Relaxed structures from a DFT study of interstitial O near the interface of HfO2/SiO2 on Si(001) (model 2)

They can include metastable forms and reference structures, such as a clean host or a free molecule. Learned potentials proposed many of the starting structures, and made any amorphous part.

A periodic cell (H4Hf33O131Si122), relaxed in r2SCAN:
290
Lattice="10.8885 0 0 0 10.8885 0 -0.2638 -0.329 39.0348" pbc="T T T"
O 7.95 7.972 0.183
O 2.735 8.055 0.238
O 2.658 2.569 0.336
Si 9.021 9.162 0.545
Si 7.341 1.605 0.616
Si 1.647 6.878 0.58
Si 1.564 1.42 0.719
Si 8.958 3.422 0.701
Si 6.838 6.866 0.664
Si 3.839 9.178 0.718
Si 3.747 3.699 0.778
Si 10.772 8.007 1.722
Si 5.457 2.506 1.841
Si 10.76 2.524 1.943
Si 8.02 5.222 1.897
Si 2.618 5.3 2.05
Si 2.662 10.716 2.016
Si 8.088 10.745 2.027
Si 5.362 8.021 2.061
Si 9.456 6.623 3.188
Si 1.213 9.327 3.246
Si 4.082 1.19 3.297
Si 1.201 3.932 3.326
Si 6.686 3.903 3.31
Si 9.511 1.138 3.376
Si 4.017 6.619 3.388
Si 6.692 9.421 3.383
Si 2.655 2.563 4.62
Si 2.598 7.998 4.648
Si 8.106 7.99 4.615
Si 8.09 2.542 4.65
Si 5.357 5.24 4.716
Si 10.757 5.302 4.667
Si 5.34 10.742 4.749
Si 10.835 10.666 4.713
Si 1.319 1.181 6.008
Si 9.422 3.916 6.028
Si 1.259 6.638 6.024
Si 6.741 6.633 6.008
Si 9.44 9.327 6.046
Si 3.955 9.35 6.041
Si 6.734 1.211 6.053
Si 3.979 3.901 6.057
Si 10.821 2.544 7.353
Si 5.372 2.561 7.412
Si 2.619 5.284 7.393
Si 8.073 5.277 7.394
Si 5.348 7.979 7.366
Si 10.804 7.979 7.407
Si 2.629 10.718 7.413
Si 8.077 10.712 7.393
Si 4.013 1.183 8.745
Si 9.452 1.197 8.733
Si 1.267 3.91 8.742
Si 6.709 9.333 8.736
Si 6.725 3.936 8.781
Si 3.988 6.639 8.764
Si 9.435 6.623 8.757
Si 1.263 9.351 8.771
Si 2.657 2.56 10.078
Si 8.133 2.586 10.118
Si 5.349 5.287 10.137
Si 10.779 5.254 10.108
Si 2.635 8.008 10.146
Si 8.072 7.981 10.111
Si 5.359 10.697 10.091
Si 10.754 10.689 10.106
Si 1.263 1.185 11.367
Si 6.758 1.173 11.389
Si 4.008 3.898 11.483
Si 1.225 6.622 11.459
Si 6.727 6.64 11.502
Si 9.395 9.335 11.511
Si 4.017 9.376 11.509
Si 9.468 3.942 11.561
Si 0.017 2.521 12.811
Si 5.438 2.497 12.765
Si 2.599 5.272 12.792
Si 8.032 10.742 12.842
Si 2.584 10.774 12.768
Si 8.046 5.295 12.932
Si 10.738 7.944 12.866
Si 5.418 8.037 12.876
Si 9.488 1.185 14.12
Si 3.964 1.255 14.102
Si 4 6.627 14.101
Si 1.257 9.362 14.102
Si 6.719 3.814 14.246
Si 1.365 3.854 14.238
Si 6.662 9.487 14.33
Si 9.342 6.692 14.371
Si 4.953 4.899 15.329
Si 3.382 3.12 15.44
Si 10.535 4.93 15.395
Si 2.804 8.171 15.376
Si 10.648 10.542 15.447
Si 8.37 2.659 15.547
Si 4.871 10.546 15.556
Si 8.277 8.468 15.707
O 9.417 3.857 15.917
O 3.868 9.297 15.916
O 9.527 9.477 16.029
H 0.412 0.293 16.623
H 5.256 5.249 16.747
O 0.442 5.334 16.738
O 2.083 7.466 16.653
O 8.04 1.887 16.946
O 5.043 0.404 17.008
O 3.782 2.714 17.011
O 7.556 8.325 17.192
Si 1.182 6.48 17.542
Si 4.639 1.689 17.927
O 0.012 7.361 18.22
Si 7.598 1.462 18.451
O 7.553 10.713 18.521
O 6.077 2.075 18.614
O 2.129 5.647 18.566
Si 7.575 9.101 18.625
O 3.879 7.462 19.117
O 3.586 1.499 19.175
O 8.9 8.624 19.434
O 4.196 9.982 19.447
O 6.335 8.52 19.527
O 8.643 2.038 19.554
Si 10.344 7.907 19.622
Si 3.066 6.205 19.742
Si 4.765 8.553 19.918
Si 3.636 0.342 20.274
O 4.176 5.183 20.278
O 0.579 8.78 20.318
O 10.468 3.815 20.584
O 9.958 6.601 20.575
Si 9.647 2.407 20.812
O 6.784 5.808 20.791
O 2.222 -0.117 20.973
O 10.727 1.157 20.996
O 2.017 6.58 20.951
Si 5.418 5.126 21.312
O 4.568 0.704 21.532
O 4.273 8.379 21.474
O 5.569 3.574 21.693
Hf 8.263 6.713 21.724
O 6.977 10.472 21.723
Hf 0.252 5.259 21.839
Hf 1.945 8.527 21.764
Si 1.004 0.555 21.935
O 8.78 2.458 22.192
O 9.122 8.644 22.234
Si 5.704 0.236 22.538
O 6.842 7.977 22.68
Si 7.729 9.378 22.672
O 0.662 10.034 22.714
O 9.205 5.455 22.836
O 5.086 5.774 22.822
O 1.652 1.6 22.934
O 0.57 7.383 23.009
O 0.008 3.733 23.08
O 2.047 5.046 23.155
O 6.117 1.507 23.468
Hf 5.414 3.521 23.632
O 2.928 8.222 23.567
Hf 4.93 7.727 23.651
O 5.424 10.01 23.721
Hf 9.129 3.343 23.931
O 8.203 10.108 24.039
Hf 1.635 3.209 24.133
Hf 10.357 8.893 24.073
O 3.688 2.771 24.303
O 7.21 4 24.277
Hf 1.958 6.585 24.501
O 8.945 7.76 25.031
Hf 6.715 0.367 25.232
O -0.113 2.428 25.223
O 3.829 6.543 25.183
O 8.278 1.865 25.276
O 6.154 7.511 25.325
O 0.644 5.253 25.377
O 0.105 10.287 25.439
O 0.659 7.858 25.654
O 5.216 4.327 25.861
O 9.11 4.489 25.931
O 5.841 1.913 26.144
O 2.066 3.365 26.145
Hf 9.964 6.356 26.155
Hf 9.818 0.846 26.295
Hf 3.912 2.64 26.41
Hf 7.177 3.579 26.388
Hf 7.462 8.545 26.537
O 5.744 10.01 26.477
O 8.234 10.467 26.544
Hf 5.17 6.242 26.759
Hf 0.238 3.722 27.032
O 3.276 0.849 27.16
Hf 1.238 9.474 27.164
O 3.104 8.707 27.306
O 6.876 5.224 27.508
O 8.941 7.543 27.537
O 9.734 2.334 27.694
O 0.047 0.05 27.907
O -0.157 5.567 27.894
O 6.201 7.748 27.914
O 3.786 6.079 28.2
Hf 4.54 10.023 28.168
O 7.256 2.771 28.288
O 3.859 3.339 28.304
O 1.12 2.673 28.508
O 0.748 8.08 28.505
Hf 2.814 1.675 29.125
Hf 2.714 7.584 29.221
O 6.469 10.033 29.162
O 2.386 10.254 29.2
O 4.65 0.822 29.321
Hf 9.92 7.148 29.326
Hf 10.483 1.373 29.458
Hf 7.176 4.467 29.501
Hf 6.604 1.252 29.56
O 8.605 0.734 29.663
O 4.4 8.531 29.701
O 8.865 5.463 29.761
Hf 4.088 4.623 29.939
O 5.862 5.921 29.928
Hf 6.336 8.029 30.01
O 5.679 3.138 30.227
O 8.481 8.355 30.174
O 1.417 1.227 30.522
O 2.674 5.928 30.46
O 2.881 3.157 30.759
O 10.494 10.382 30.791
O 10.476 2.864 31.033
O -0.148 6.453 31.01
O 1.871 8.214 31.032
Hf 1.639 10.181 31.203
Hf 8.501 10.267 31.241
O 7.848 3.819 31.369
O 6.962 1.094 31.513
Hf 9.702 4.733 31.569
O 6.697 9.254 31.743
Hf 1.378 2.717 32.012
O 4.902 4.614 32.089
O 3.397 10.436 32.107
Hf 1.592 6.532 32.218
Hf 6.158 2.853 32.296
O 5.762 7.135 32.325
O 0.837 4.594 32.472
O 1.083 0.723 32.907
O 4.519 1.816 32.858
Si 4.833 5.934 33.024
Si 6.305 8.479 33.112
O 3.326 6.409 33.197
O 8.884 10.369 33.202
Si 4.117 0.336 33.305
O 9.014 5.428 33.268
O 0.641 7.587 33.588
O 5.477 10.472 33.915
O 5.004 9.05 33.955
O 7.576 8.343 34.103
O 6.612 3.324 34.159
Si 1.584 0.943 34.429
O 1.513 2.633 34.367
O 5.612 5.753 34.417
O 3.086 0.425 34.586
Si 8.623 9.538 34.565
Si 9.236 5.208 34.841
O 10.159 3.864 35.011
Si 0.087 7.666 35.086
Si 6.409 4.552 35.166
O 10.008 8.961 35.194
Si 0.767 3.595 35.523
O 10.04 6.418 35.517
O 0.672 0.423 35.636
O 1.634 4.917 35.733
O 7.863 5.051 35.667
O 7.927 10.349 35.802
O 1.365 7.554 36.111
O 5.49 4.261 36.46
Si 1.946 6.168 36.74
O 0.695 2.691 36.863
O 3.56 6.17 36.926
Si 0.184 1.154 37.007
O 9.474 1.097 37.117
Si 8.332 -0.047 37.285
Si 4.696 5.169 37.53
O 7.088 0.631 38.103
O 1.154 5.865 38.14
O 8.992 9.629 38.164
O 0.829 0.466 38.311
H 9.072 3.497 38.356
O 3.951 4.087 38.447
O 5.771 6.035 38.372
H 4.205 9.441 38.545

A periodic cell (H4Hf33O131Si122), relaxed in r2SCAN:
290
Lattice="10.8885 0 0 0 10.8885 0 -0.2638 -0.329 39.0348" pbc="T T T"
O 2.732 8.032 0.217
O 7.937 7.953 0.168
O 2.65 2.545 0.319
Si 9.01 9.141 0.535
Si 7.335 1.593 0.623
Si 6.825 6.845 0.647
Si 1.644 6.854 0.552
Si 1.556 1.398 0.713
Si 8.956 3.405 0.698
Si 3.832 9.155 0.707
Si 3.739 3.675 0.763
Si 10.769 7.985 1.702
Si 5.449 2.491 1.837
Si 10.757 2.505 1.939
Si 8.014 5.206 1.885
Si 2.614 5.281 2.032
Si 2.658 10.695 2.007
Si 8.084 10.725 2.022
Si 5.356 8.001 2.051
Si 9.453 6.607 3.175
Si 1.208 9.305 3.234
Si 4.077 1.171 3.29
Si 1.201 3.915 3.316
Si 6.683 3.888 3.303
Si 9.508 1.118 3.37
Si 4.012 6.599 3.376
Si 6.687 9.401 3.376
Si 2.653 2.547 4.613
Si 8.088 2.525 4.643
Si 2.595 7.98 4.638
Si 8.106 7.974 4.606
Si 5.355 5.225 4.708
Si 10.756 5.286 4.657
Si 10.835 10.646 4.704
Si 5.339 10.724 4.742
Si 1.318 1.164 6
Si 6.733 1.195 6.046
Si 3.979 3.884 6.049
Si 9.422 3.9 6.019
Si 1.257 6.622 6.016
Si 6.74 6.617 6.001
Si 3.953 9.332 6.033
Si 9.44 9.311 6.038
Si 10.822 2.529 7.345
Si 5.373 2.547 7.406
Si 2.62 5.269 7.386
Si 8.074 5.262 7.386
Si 5.349 7.965 7.359
Si 10.805 7.965 7.4
Si 2.631 10.703 7.406
Si 8.079 10.698 7.386
Si 4.015 1.169 8.739
Si 9.454 1.183 8.727
Si 1.269 3.895 8.735
Si 6.711 9.319 8.73
Si 6.728 3.922 8.775
Si 3.99 6.624 8.758
Si 9.437 6.609 8.751
Si 1.265 9.337 8.765
Si 2.661 2.548 10.073
Si 8.137 2.573 10.113
Si 10.783 5.241 10.102
Si 5.354 5.275 10.132
Si 2.639 7.995 10.14
Si 8.076 7.969 10.106
Si 5.363 10.684 10.085
Si 10.759 10.677 10.101
Si 1.267 1.175 11.363
Si 6.763 1.161 11.385
Si 4.014 3.885 11.478
Si 1.23 6.609 11.453
Si 6.733 6.628 11.499
Si 9.399 9.324 11.506
Si 4.022 9.364 11.503
Si 9.473 3.93 11.556
Si 0.024 2.511 12.808
Si 5.445 2.487 12.761
Si 2.606 5.262 12.787
Si 8.039 10.732 12.839
Si 2.592 10.765 12.761
Si 8.055 5.285 12.931
Si 10.744 7.933 12.861
Si 5.425 8.028 12.872
Si 3.972 1.245 14.097
Si 9.495 1.177 14.118
Si 4.007 6.617 14.096
Si 1.266 9.352 14.095
Si 1.373 3.845 14.235
Si 6.729 3.803 14.245
Si 6.67 9.477 14.328
Si 9.352 6.683 14.371
Si 4.96 4.89 15.324
Si 3.39 3.11 15.436
Si 10.549 4.924 15.397
Si 2.812 8.164 15.371
Si 10.659 10.534 15.441
Si 8.383 2.652 15.55
Si 4.88 10.539 15.554
Si 8.287 8.461 15.706
O 9.429 3.852 15.914
O 3.876 9.29 15.912
O 9.54 9.467 16.023
H 0.425 0.285 16.615
O 2.089 7.462 16.647
H 5.263 5.241 16.742
O 0.46 5.324 16.74
O 5.055 0.399 17.003
O 8.061 1.883 16.952
O 3.792 2.706 17.006
O 7.569 8.325 17.192
Si 1.206 6.467 17.545
Si 4.652 1.685 17.924
O 0.042 7.339 18.239
Si 7.613 1.462 18.457
O 7.564 10.713 18.523
O 6.09 2.075 18.608
O 2.176 5.637 18.551
Si 7.596 9.101 18.627
O 3.899 7.476 19.114
O 3.605 1.501 19.177
O 8.929 8.634 19.424
O 6.364 8.51 19.534
O 4.236 9.992 19.452
O 8.647 2.042 19.568
Si 10.363 7.905 19.631
Si 3.1 6.206 19.734
Si 4.793 8.557 19.921
Si 3.659 0.346 20.279
O 4.217 5.204 20.29
O 0.596 8.787 20.32
O 10.479 3.825 20.578
O 9.964 6.605 20.587
Si 9.652 2.422 20.825
O 6.808 5.789 20.861
O 2.039 6.577 20.932
O 2.235 -0.114 20.956
O 10.724 1.161 21.011
Si 5.42 5.137 21.37
O 4.583 0.705 21.544
O 4.302 8.384 21.475
O 6.999 10.475 21.722
O 5.52 3.586 21.769
Hf 0.282 5.264 21.83
Hf 8.287 6.723 21.762
Hf 1.971 8.523 21.753
Si 1.024 0.564 21.923
O 8.788 2.502 22.205
O 9.161 8.651 22.25
Si 5.728 0.24 22.541
O 6.879 8.004 22.714
Si 7.779 9.402 22.677
O 0.698 10.052 22.73
O 1.691 1.621 22.896
O 9.236 5.467 22.872
O 5.08 5.819 22.857
O 0.604 7.386 22.961
O 0.038 3.74 23.067
O 2.092 5.032 23.146
O 6.155 1.512 23.469
O 2.953 8.23 23.561
Hf 5.394 3.489 23.71
Hf 4.955 7.745 23.669
O 5.453 10.025 23.735
Hf 9.153 3.406 23.941
O 8.259 10.178 24.017
Hf 1.674 3.209 24.117
Hf 10.432 8.921 24.105
O 7.199 3.998 24.314
O 3.706 2.642 24.367
Hf 1.967 6.593 24.479
O 8.938 7.836 25.042
Hf 6.775 0.397 25.214
O -0.061 2.461 25.207
O 3.822 6.571 25.216
O 8.302 1.899 25.281
O 0.648 5.257 25.354
O 6.172 7.474 25.354
O 0.632 7.819 25.537
O 0.198 10.322 25.522
O 5.191 4.297 25.893
O 9.1 4.576 25.902
O 2.145 3.455 26.122
Hf 9.988 6.427 26.136
O 5.841 1.9 26.172
Hf 9.857 0.876 26.266
Hf 7.179 3.597 26.416
O 5.813 9.989 26.438
Hf 3.846 2.472 26.483
Hf 7.487 8.541 26.527
O 8.279 10.478 26.53
Hf 5.136 6.214 26.765
Hf 0.314 3.825 26.98
O 2.832 0.748 27.085
Hf 1.441 9.858 27.334
O 3.164 8.711 27.4
O 9.692 2.525 27.559
O 6.831 5.212 27.567
O 8.917 7.53 27.551
O -0.104 5.659 27.885
O 6.124 7.816 27.934
O -0.036 0.222 27.979
O 3.783 6.045 28.25
Hf 4.736 9.853 28.152
O 3.795 3.253 28.336
O 7.3 2.763 28.355
O 1.129 2.765 28.491
O 0.796 8.223 28.539
O 4.683 0.836 28.905
O 6.533 10.021 29.241
Hf 2.74 1.596 29.267
Hf 10.302 1.74 29.323
Hf 9.974 7.208 29.313
Hf 2.701 7.595 29.261
O 2.313 10.331 29.282
Hf 6.593 1.218 29.551
Hf 7.17 4.455 29.563
O 8.671 0.683 29.741
O 8.863 5.472 29.766
O 4.403 8.533 29.766
Hf 4.036 4.587 29.927
O 5.834 5.89 30.009
Hf 6.312 7.923 30.068
O 8.386 8.232 30.156
O 5.617 3.098 30.267
O 0.999 1.184 30.439
O 2.679 5.938 30.503
O 2.681 3.219 30.706
O 10.357 2.969 31.032
O -0.124 6.481 31
O 10.439 9.753 30.966
O 2.022 8.257 31.149
Hf 8.483 10.129 31.214
Hf 1.424 10.167 31.21
O 7.807 3.837 31.424
O 6.922 1.077 31.474
O 3.254 1.154 31.45
Hf 9.668 4.815 31.608
O 6.669 9.201 31.736
O 3.526 -0.226 31.969
Hf 1.273 2.645 31.979
O 4.847 4.561 32.168
Hf 1.586 6.512 32.245
Hf 6.156 2.797 32.346
O 5.519 7.228 32.42
O 0.801 4.559 32.483
O 1.011 0.574 32.908
Si 4.757 5.896 33.102
Si 6.139 8.583 33.136
O 8.761 10.3 33.203
O 8.989 5.491 33.319
O 3.233 6.285 33.34
O 5.076 1.425 33.39
Si 4.273 0.081 33.476
O 0.597 7.575 33.591
O 5.017 9.562 33.778
O 6.723 3.402 34.133
O 7.356 8.363 34.179
O 1.499 2.526 34.322
Si 1.565 0.831 34.405
O 3.049 0.241 34.546
O 5.623 5.765 34.451
Si 8.512 9.488 34.576
Si 9.237 5.182 34.874
O 10.153 3.817 34.968
Si 0.052 7.632 35.091
Si 6.442 4.569 35.181
O 9.892 8.873 35.188
Si 0.765 3.534 35.476
O 0.674 0.337 35.638
O 10.081 6.349 35.572
O 1.632 4.854 35.707
O 7.882 5.058 35.735
O 7.864 10.344 35.811
O 1.361 7.525 36.088
O 5.5 4.228 36.45
Si 1.934 6.124 36.703
O 0.697 2.631 36.816
O 3.551 6.126 36.891
Si 0.177 1.102 36.991
O 9.467 1.064 37.089
Si 8.31 -0.061 37.284
Si 4.689 5.137 37.51
O 7.077 0.628 38.106
O 1.155 5.833 38.114
O 8.973 9.613 38.154
O 0.816 0.436 38.308
H 9.07 3.466 38.348
O 3.945 4.054 38.427
O 5.751 6.016 38.358
H 4.2 9.422 38.535

A periodic cell (H4Hf33O131Si122, charge -2), relaxed in r2SCAN:
290
Lattice="10.8885 0 0 0 10.8885 0 -0.2638 -0.329 39.0348" pbc="T T T"
O 7.963 7.992 0.236
O 2.756 8.09 0.282
O 2.677 2.575 0.373
Si 1.671 6.9 0.569
Si 9.045 9.171 0.597
Si 1.577 1.43 0.747
Si 7.376 1.621 0.651
Si 8.982 3.442 0.719
Si 6.838 6.888 0.679
Si 3.861 9.209 0.748
Si 3.756 3.721 0.796
Si 10.799 8.016 1.746
Si 5.476 2.528 1.853
Si 8.033 5.242 1.906
Si 10.778 2.546 1.968
Si 2.627 5.323 2.064
Si 5.378 8.046 2.092
Si 2.681 10.741 2.052
Si 8.108 10.762 2.07
Si 9.469 6.641 3.203
Si 4.102 1.22 3.318
Si 6.702 3.925 3.323
Si 1.214 3.959 3.346
Si 1.23 9.345 3.269
Si 9.53 1.164 3.404
Si 4.026 6.641 3.404
Si 6.704 9.446 3.416
Si 2.671 2.591 4.637
Si 8.123 8.012 4.633
Si 8.104 2.568 4.67
Si 5.372 5.265 4.728
Si 10.767 5.324 4.686
Si 2.612 8.02 4.67
Si 10.854 10.689 4.733
Si 5.352 10.77 4.773
Si 1.336 1.208 6.024
Si 9.434 3.941 6.047
Si 1.269 6.662 6.041
Si 6.754 6.657 6.023
Si 6.748 1.239 6.072
Si 3.994 3.928 6.071
Si 3.966 9.376 6.06
Si 9.455 9.352 6.061
Si 5.386 2.59 7.427
Si 10.835 2.57 7.367
Si 2.632 5.311 7.406
Si 8.085 5.305 7.409
Si 5.362 8.006 7.38
Si 10.816 8.005 7.422
Si 2.643 10.746 7.43
Si 8.091 10.738 7.407
Si 9.464 1.225 8.744
Si 6.721 9.362 8.749
Si 4.026 1.213 8.759
Si 1.279 3.939 8.754
Si 6.736 3.966 8.794
Si 4 6.668 8.776
Si 9.445 6.652 8.773
Si 1.274 9.378 8.782
Si 2.67 2.591 10.089
Si 8.145 2.616 10.127
Si 5.361 5.318 10.148
Si 10.791 5.284 10.12
Si 8.081 8.011 10.126
Si 5.372 10.726 10.103
Si 10.764 10.715 10.113
Si 2.647 8.037 10.155
Si 1.273 1.213 11.367
Si 6.771 1.206 11.396
Si 4.02 3.932 11.492
Si 1.236 6.654 11.469
Si 6.733 6.671 11.516
Si 4.027 9.405 11.516
Si 9.406 9.367 11.521
Si 9.478 3.972 11.568
Si 2.595 -0.081 12.767
Si 0.028 2.546 12.808
Si 5.449 2.531 12.77
Si 2.611 5.306 12.801
Si 8.042 10.776 12.848
Si 8.058 5.327 12.94
Si 10.749 7.977 12.875
Si 5.422 8.068 12.89
Si 9.498 1.222 14.123
Si 3.972 1.289 14.097
Si 3.999 6.664 14.121
Si 1.271 9.4 14.104
Si 1.373 3.878 14.229
Si 6.729 3.849 14.251
Si 6.671 9.521 14.331
Si 9.352 6.726 14.377
Si 4.961 4.934 15.334
Si 3.39 3.154 15.439
Si 10.552 4.962 15.388
Si 2.8 8.211 15.402
Si 10.659 10.578 15.448
Si 8.38 2.695 15.555
Si 4.881 10.586 15.556
Si 8.282 8.501 15.711
O 9.427 3.898 15.907
O 3.879 9.336 15.908
O 9.541 9.504 16.005
H 0.421 0.328 16.623
H 5.268 5.279 16.749
O 0.511 5.354 16.689
O 2.042 7.538 16.661
O 8.045 1.911 16.929
O 5.058 0.471 16.975
O 3.795 2.757 16.996
O 7.545 8.361 17.167
Si 1.199 6.493 17.564
Si 4.65 1.736 17.934
O -0.013 7.299 18.237
O 7.539 -0.145 18.476
Si 7.612 1.491 18.454
O 2.203 5.646 18.503
O 6.094 2.124 18.59
Si 7.573 9.131 18.623
O 3.904 7.478 19.033
O 3.594 1.548 19.159
O 4.179 10.035 19.309
O 8.923 8.672 19.367
O 8.662 2.061 19.527
O 6.314 8.553 19.479
Si 10.326 7.899 19.643
Si 3.127 6.212 19.705
Si 4.73 8.611 19.84
Si 3.63 0.349 20.23
O 4.262 5.21 20.213
O 0.589 8.782 20.267
O 10.464 3.856 20.526
O 9.91 6.605 20.58
Si 9.656 2.458 20.815
O 2.207 -0.084 20.895
O 6.831 5.709 20.907
O 2.059 6.586 20.878
O 10.72 1.189 20.982
Si 5.381 5.166 21.404
O 4.201 8.508 21.371
O 4.603 0.666 21.462
O 6.989 10.405 21.648
Hf 1.964 8.527 21.735
Hf 8.276 6.679 21.825
Si 1.014 0.582 21.904
O 5.395 3.634 21.87
Hf 0.281 5.262 21.854
O 8.752 2.518 22.157
O 9.161 8.634 22.191
Si 5.724 0.16 22.475
Si 7.786 9.369 22.634
O 4.976 6.024 22.734
O 6.872 7.989 22.692
O 0.684 10.057 22.681
O 1.697 1.615 22.879
O 9.29 5.46 22.915
O 0.604 7.372 22.904
O 0.031 3.673 22.992
O 2.055 5.032 23.098
O 6.205 1.421 23.371
O 2.922 8.246 23.532
Hf 4.938 7.787 23.697
O 5.408 9.982 23.677
Hf 5.44 3.285 23.784
Hf 9.162 3.362 23.943
O 8.226 10.166 23.966
Hf 1.638 3.212 24.128
Hf 10.449 8.919 24.098
O 3.635 2.657 24.343
O 7.223 3.996 24.254
Hf 1.979 6.579 24.452
O 8.935 7.827 24.939
Hf 6.793 0.37 25.205
O -0.071 2.43 25.165
O 3.822 6.599 25.203
O 8.308 1.866 25.253
O 0.645 5.221 25.289
O 6.179 7.485 25.316
O 0.621 7.774 25.467
O 0.207 10.281 25.531
O 5.201 4.31 25.845
O 5.784 1.957 25.898
O 9.113 4.539 25.851
O 2.098 3.458 26.14
Hf 9.973 6.41 26.054
Hf 9.885 0.862 26.315
Hf 7.205 3.585 26.4
Hf 3.83 2.539 26.465
Hf 7.503 8.547 26.479
O 5.813 10.034 26.468
O 8.3 10.465 26.495
Hf 5.175 6.199 26.754
Hf 0.255 3.845 27.005
O 2.863 0.853 27.087
O 8.957 7.549 27.437
O 3.191 8.739 27.391
Hf 1.437 9.863 27.388
O 9.705 2.489 27.503
O 6.889 5.197 27.517
O -0.165 5.699 27.816
O 6.226 7.775 27.873
O 0.067 0.336 28.007
O 7.174 2.672 28.213
O 3.773 6.023 28.153
O 3.814 3.265 28.323
Hf 4.741 9.862 28.269
O 0.801 8.267 28.494
O 1.109 2.921 28.581
O 4.649 0.843 29.053
Hf 2.685 1.636 29.165
Hf 2.787 7.546 29.205
O 6.538 10.05 29.224
Hf 9.936 7.281 29.271
O 2.399 10.342 29.258
Hf 10.267 2.007 29.474
Hf 6.613 1.205 29.564
O 9.352 3.893 29.59
Hf 7.319 4.424 29.551
O 8.716 0.791 29.746
O 4.524 8.388 29.718
O 5.755 5.8 29.944
O 8.189 6.272 29.874
Hf 6.651 7.755 29.92
O 8.64 8.682 29.874
Hf 4.119 4.548 29.959
O 5.725 3.1 30.239
O 1.143 1.222 30.492
O 2.691 5.857 30.456
O 2.918 2.965 30.82
O -0.194 6.276 30.85
O 1.907 8.168 31.007
Hf 1.538 10.148 31.202
O 10.485 9.915 31.282
Hf 8.567 10.251 31.264
O 6.956 1.085 31.519
O 10.358 2.657 31.535
O 7.715 3.989 31.556
Hf 9.702 4.603 31.57
O 6.942 8.927 31.677
O 3.345 10.407 32.017
Hf 1.387 2.607 32.104
Hf 1.541 6.47 32.137
O 4.832 4.587 32.17
Hf 6.131 2.822 32.322
O 0.88 4.52 32.45
O 5.426 7.263 32.587
O 1.16 0.645 32.986
O 4.683 1.559 32.966
Si 4.688 5.899 33.133
Si 6.224 8.586 33.096
Si 4.205 0.061 33.254
O 9.103 5.398 33.311
O 3.139 6.242 33.325
O 8.663 10.371 33.319
O 0.54 7.48 33.547
O 5.318 9.817 33.633
O 6.57 3.23 34.231
O 7.369 8.308 34.231
Si 1.73 0.82 34.477
O 1.631 2.529 34.461
O 5.512 5.646 34.508
O 3.2 0.202 34.592
Si 8.489 9.459 34.611
Si 9.269 5.126 34.859
Si 0.022 7.588 35.045
O 10.21 3.78 35.06
Si 6.404 4.484 35.19
O 9.9 8.856 35.196
Si 0.822 3.511 35.55
O 10.062 6.319 35.602
O 0.819 0.321 35.715
O 7.876 4.968 35.67
O 1.677 4.836 35.796
O 7.857 10.259 35.916
O 1.349 7.522 36.054
O 5.551 4.234 36.566
Si 1.946 6.159 36.697
O 0.739 2.624 36.914
O 3.565 6.185 36.93
Si 0.242 1.085 37.016
O 9.525 1.035 37.096
Si 8.361 -0.072 37.315
Si 4.704 5.19 37.53
O 1.179 5.904 38.141
O 7.142 0.643 38.16
O 9.042 9.647 38.246
O 0.833 0.431 38.378
H 9.097 3.495 38.37
O 5.743 6.089 38.409
O 3.94 4.144 38.491
H 4.231 9.479 38.582
